Computed values

Task: estimate the HISS result for the (100) face of tetragonal Sc3Se in I-4 (11.0 Å film).
Answer: density of states within about 0.2 eV of the Fermi energy 0.762 states/eV per atom

Q: What does MACE-MPA-0 (machine-learned potential) give for orthorhombic Ta4Nb2MoWCo4 in Amm2?
A: The aggregate shear-wave velocity V_S is 2.451 km s⁻¹ and the θ_D from the mean sound velocity is 331.8 K.

Task: estimate the PBEsol result for orthorhombic NbNiAs in Pnma.
Answer: density of states within about 0.4 eV of the Fermi energy 0.430 states/eV per atom

Task: estimate the r2SCAN result for a Zn dopant on an In site (site 1 of 6) in trigonal In3AlN4 in P3m1 (1 in 18).
Answer: energy of substitution 1.2 eV

Task: estimate the MS-PBEl result for the (100) surface of TaWMo4 in Cmmm (8.9 Å film).
Answer: density of states within about 0.2 eV of the Fermi energy 0.731 states/eV per atom

Q: What does PET-OMat-S (machine-learned potential) give for the (100) face of tetragonal CrP in I41md (10.5 Å film)?
A: The surface energy per unit area is 2.3 J/m2.

Q: What does TASK give for a Ge dopant on a Si site (site 2 of 2) in tetragonal LuSi2NbO8 in I-4 (1 in 8)?
A: The computed maximum gap around the Fermi energy is 3.465 eV and the computed energy gap between occupied and unoccupied states is 3.465 eV.

Q: What does MACE-MPA-0 (machine-learned potential) give for a Si dopant on a P site (3-fold site) in monoclinic CsCdInP2 in C2/m (1 in 12)?
A: The energy of substitution is 1.3 eV.

Task: estimate the optB88-vdW result for the (100) face of orthorhombic TiCo in Pnma (7.8 Å film) (remark: doubtful: it includes the strain energy of another functional's geometry).
Answer: surface energy per unit area 2.5 J/m2

Q: What does HSE06 give for Hf3Sc3Ru4Ni2 in I4/mmm?
A: The computed bandgap is 0.0 eV.

Task: estimate the HSE06 result for the (010) surface of Cd3Zn2S3Te2 in Cm (8.3 Å film).
Answer: surface energy per unit area 0.3 J/m2

Task: estimate the MACE-MPA-0 (machine-learned potential) result for a neutral Al vacancy (site 5 of 5) in Ti4CuAl5 in P3m1 (40-atom cell, from the pure elements).
Answer: E_f 2.3 eV

Q: What does rMS-RPBEl give for the (101) face of tetragonal Ti3Ru2 in P4/mmm (11.9 Å film) (remark: doubtful: it includes the strain energy of another functional's geometry)?
A: The surface energy per unit area is 2.8 J/m2.

Q: What does PBEsol give for cubic Fr3IrF6 in Fm-3m?
A: The atomic volume is 22 Å³/atom.

Q: What does HISS give for the (0001) surface of Mn3Ga4 in R-3m (19.5 Å film)?
A: The density of states within about 0.2 eV of the Fermi energy is 0.218 states/eV per atom, the DOS spin polarization near E_F is 13.12 % and the largest atomic spin magnetic moment is 4.059 Bohr magnetons.

Q: What does PBEsol give for triclinic Mg5Zn7Ge6O24 in P1?
A: The formation enthalpy is -1.9 eV atom⁻¹.

Task: estimate the PBEsol result for a neutral vacant Li site in monoclinic LiLa2MoO6 in P21/c (40-atom cell).
Answer: net magnetic moment of the simulation cell (spin only) 3 Bohr magnetons and largest atomic spin magnetic moment 0.429 Bohr magnetons

Task: estimate the r2SCAN+SOC result for a neutral vacant In site in tetragonal Ag9In2Bi in P4/mmm (24-atom cell).
Answer: density of states within about 0.4 eV of the Fermi energy 0.293 states/eV per atom

Task: estimate the LDA result for the (010) face of orthorhombic CrRh2 in Cmcm (13.7 Å film).
Answer: density of states within about 0.2 eV of the Fermi energy 1.370 states/eV per atom

Task: estimate the LDA result for the (10-10) face of hexagonal Zr3PtPd2Al3 in P-62m (17.9 Å film).
Answer: WF 3.9 eV

Task: estimate the r2SCAN+SOC result for a neutral Zr vacancy in Zr2Cr3Si in P63/mmc (36-atom cell, from the pure elements) (remark: doubtful: it includes the strain energy of another functional's geometry).
Answer: E_f 3.7 eV

Task: estimate the PBEsol result for the (001) face of orthorhombic La2GaTe in Cmcm (4.4 Å film).
Answer: WF 2.7 eV

Q: What does PBEsol give for the (010) face of orthorhombic Zr3NbN3 in Cmcm (9.0 Å film)?
A: The surface energy per unit area is 1.7 J/m2.

Q: What does PET-OMat-S (machine-learned potential) give for the (001) face of orthorhombic Pt6Pd5Ga in Immm (11.7 Å film)?
A: The surface energy per unit area is 1.7 J/m2.

Q: What does PBEsol give for the (110) face of tetragonal Ta5Ru in P4/mmm (9.1 Å film)?
A: The surface energy per unit area is 2.8 J/m2.

Task: estimate the r2SCAN+rVV10 result for B substituting for Si (site 3 of 7) in Ge5Si7 in Pmm2 (1 in 28).
Answer: computed maximum gap around the Fermi energy 0.492 eV and computed energy gap between occupied and unoccupied states 0.000 eV

Q: What does LDA+U+SOC give for a neutral Eu vacancy in EuAu2Ge2 in I4/mmm (25-atom cell)?
A: The density of states within about 0.4 eV of the Fermi energy is 0.409 states/eV per atom, the net magnetic moment of the simulation cell (spin only) is 28.04 Bohr magnetons, the largest atomic spin magnetic moment is 6.692 Bohr magnetons and the largest absolute orbital contribution to an atom's magnetic moment is 0.040 Bohr magnetons.

Task: estimate the HSE06 result for orthorhombic HfO2 in Pbcn.
Answer: computed maximum gap around the Fermi energy 6.401 eV and computed energy gap between occupied and unoccupied states 6.401 eV
Experiment gives HfO2 (phase not stated) a band gap of 5.6 eV.

Q: What does HSE06 give for the (11-20) surface of Pt2NiCuAl6 in P3m1 (6.2 Å film)?
A: The WF is 4.7 eV.

Task: estimate the WC result for the (010) surface of KRuO3 in P21/c (8.2 Å film) (remark: doubtful).
Answer: IP 3.8 eV

Task: estimate the r2SCAN result for the (100) face of tetragonal Hf2Ni2Au in P4/mbm (6.9 Å film).
Answer: average nearest-neighbor distance 2.542 angstrom, vertical distance between the film's topmost and bottommost nuclei 5.434 angstrom and shortest nearest-neighbor distance 2.453 angstrom

Task: estimate the HSE06 result for a B dopant on a C site in tetragonal HgCoC4N4S4 in I-4 (25% B) (remark: doubtful).
Answer: computed maximum gap around the Fermi energy 1.412 eV